Simulation summary

When AgAu$_{3}$As$_{4}$O$_{12}$ in C2 is calculated with PBE+D4 (remark: doubtful: it includes the strain energy of another functional's geometry), the E$_{form}$ is -0.51 eV atom⁻¹.
When HfNbCN in R3m is calculated with rev-vdW-DF2 (remark: doubtful: it includes the strain energy of another functional's geometry), the E$_{form}$ is -1.34 eV atom⁻¹.
We ran PBEsol on BaSrHfTiO$_{6}$ in I$\bar{4}$ and found that its E$_{form}$ is -3.36 eV atom⁻¹.
When a freestanding sheet of TiAsI in P3m1 (number of layers: 1) is calculated with PET-OMat-S (machine-learned potential) (remark: doubtful: it includes the strain energy of another functional's geometry), the E$_{form}$ is -0.58 eV atom⁻¹.